According to DFT-r2SCAN, B1 Ga1 P1 Sb1 (Cm) has a lattice parameter a of 19.50 angstrom, a lattice parameter b of 3.765 angstrom and a length of lattice vector c of 6.607 angstrom. At the DFT-HSE06 level, the (101) surface of MgPt5Zn4 (P4/mmm) (8.5 Å film) (remark: doubtful: it includes the strain energy of another functional's geometry) shows a γ_surf of 1.79 J m-2. According to DFT-r2SCAN, the Al1 La1 Zn1 (100) surface (C2/m) (slab thickness = 7.6 Å) has a mean distance to the closest neighbouring atom of 2.759 angstrom, a slab thickness between the outermost nuclei of 6.510 angstrom and a minimum interatomic distance of 2.606 angstrom. At the HISS level, Mo1 Nb1 Ta6 (Cmmm) shows a DOS near E_F (about ±0.4 eV) of 0.924 states/eV per atom. According to DFT-r2SCAN, the (100) surface of Sr4Sn2Bi5 (P2/m) (16.0 Å film) (remark: doubtful) has a DOS near E_F (about ±0.2 eV) of 0.593 states/eV per atom. At the DFT-r2SCAN level, a neutral B interstitial defect in Al5 Cu1 Hf1 (P4/mmm) (supercell size: 28 atoms, reference: pure elements) shows an E_form of 1.18 eV. According to DFT-r2SCAN, the orthorhombic Pt3Si (001) surface (slab thickness = 11.0 Å) has a γ_surf of 1.78 J m-2. At the rev-vdW-DF2 level, a sheet of PbAt2 (R-3m) (1 layer) shows a VBM depth below vacuum of 6.04 eV. At the DFT-PBEsol level, substitutional Ga on the Co site (next to 12 Co) in Al1 Co7 (Fm-3m) (substitution level 1/28) (remark: doubtful) shows a total spin moment m_s of the cell of 37.29 μB. At the HSE12 level, Ga1 Ir3 Si4 Y2 (C222) shows a DOS near E_F (about ±0.4 eV) of 0.343 states/eV per atom. At the DFT-PBEsol level, Sn substituting for In (site 3 of 4) in In4AlP4As (Imm2) (1 in 12) shows a calculated width of the largest electronic gap close to E_F of 0.584 eV and a calculated highest occupied to lowest unoccupied eigenvalue gap of 0.000 eV. At the evGW0@r2SCAN level, Pb4 S1 Se1 Te2 (R-3m) shows a calculated width of the largest electronic gap close to E_F of 0.807 eV and a calculated highest occupied to lowest unoccupied eigenvalue gap of 0.807 eV. According to DFT-PBEsol, substitutional Fe on the Rh site in Cu3 Mg4 Rh1 (P4/mmm) (substitution level 1/4) has a substitution energy E_sub of 2.00 eV. At the DFT-r2SCAN level, substitutional Mn on the Sc site (6-fold site) in Cu4 Ge4 Sc3 (C2/m) (substitution level 1/9) shows a lattice parameter a of 7.633 angstrom, a lattice parameter b of 13.22 angstrom, a length of lattice vector c of 4.011 angstrom, an avg. dopant–NN distance (6 neighbors) of 2.805 angstrom and a change in average atomic volume of -0.494 %. According to DFT-r2SCAN, the B3 C1 V3 (001) surface (Cmcm) (slab thickness = 4.4 Å) has a mean distance to the closest neighbouring atom of 1.887 angstrom, a slab thickness between the outermost nuclei of 3.018 angstrom and a minimum interatomic distance of 1.699 angstrom. According to DFT-HSE06, Zn substituting for Mn in MnAu2 (Pnma) (1 in 8) (remark: doubtful: it includes the strain energy of another functional's geometry) has a substitution energy E_sub of 0.16 eV. According to PET-OMAD-S (machine-learned potential), As6 La1 Y5 (C2/m) has a formation energy per atom of -1.54 eV atom⁻¹. At the DFT-r2SCAN level, Mo3 Nb2 Ta1 (P2/m) shows an atomic volume of 16.7 A^3/atom. At the DFT-r2SCAN level, Ga1 Ge5 La2 Pt2 (Amm2) shows a DOS near E_F (about ±0.4 eV) of 0.301 states/eV per atom and an energy of mixing ΔE_mix (reference states: LaPtGa3 and LaPtGe3, both in space group I4mm) of -8.447 meV per atom. At the DFT-r2SCAN level, substitutional Si on the Al site in Al1 Pd3 (P4/mbm) (substitution level 1/8) shows a DOS near E_F (about ±0.4 eV) of 0.495 states/eV per atom. At the DFT-PBEsol level, Ba2 O2 Se1 Te1 Zn2 (P3m1) shows a min. optical phonon freq. at Γ (imag. as negative) of 41.93 cm^-1. According to r2SCAN-L, substitutional Mo on the Y site (12-fold site) in Si3 Y1 (I4/mmm) (substitution level 1/8) (remark: doubtful: it includes the strain energy of another functional's geometry) has a substitution energy E_sub of 3.37 eV. At the DFT-r2SCAN level, substitutional S on the P site in P1 Se2 Sr4 (Cmcm) (substitution level 1/6) shows a substitution energy E_sub of -1.01 eV. According to DFT-HSE06, substitutional Ta on the Hf site in Hf1 Nb3 O6 (R-3) (substitution level 1/4) has a calculated width of the largest electronic gap close to E_F of 1.223 eV, a calculated highest occupied to lowest unoccupied eigenvalue gap of 0.484 eV, a total spin moment m_s of the cell of 1 μB and a largest atomic spin magnetic moment of 0.069 μB.